Calculated properties

We ran HSE06 on NbRhIr2 (P4/mmm) and found that its minimum optical phonon frequency ω_min at the Γ point (imaginary modes negative) is 143.1 1/cm.
When HfMoB4 (Immm) is calculated with MACE-MPA-0 (machine-learned potential), the E_f is -0.68 eV per atom.
We ran PBEsol on CeFeGe3 (I4mm) (-2% uniaxial strain along [001]) and found that its minimum optical phonon frequency ω_min at the Γ point (imaginary modes negative) is 110.5 1/cm.
We ran DD-RSH-CAM on ordered In0.5Ga0.5S0.25Se0.75 (Cm) and found that its theoretical VBM–CBM gap is 1.88 eV.